DFT results

* Cs2PbCdCl6 (space group P4/mmm): GGA-PBE atomic volume 33.8 Å³/atom
* YSc4N5 (space group C2/m): PET-OMat-S (machine-learned potential) lowest q = 0 optical phonon frequency ν_opt (minus sign if imaginary) 174.9 cm⁻¹